Calculated properties

CdZn(SCN)4 (I-4)
functional: HSE06, on the structure from r²SCAN, of the electrons alone, at long wavelengths
birefringence in HSE06: 0.116
refractive index in HSE06: 1.757

Mg(ClO2)2 (C2)
functional: HSE06, on the structure from r²SCAN, of the electrons alone, at long wavelengths
birefringence in HSE06: 0.168
refractive index in HSE06: 1.593

BrCl5K2 (P21/c)
functional: HSE06, on the structure from r²SCAN+rVV10, of the electrons alone, at long wavelengths
birefringence in HSE06: 0.136
refractive index in HSE06: 1.735

C4CdHgN4S4 (I-4)
functional: HSE06, on the structure from r²SCAN, of the electrons alone, at long wavelengths
birefringence in HSE06: 0.195
refractive index in HSE06: 1.818
experiment: refractive index = 1.7439 (single crystal, at 706.5 nm, along c, 293 K)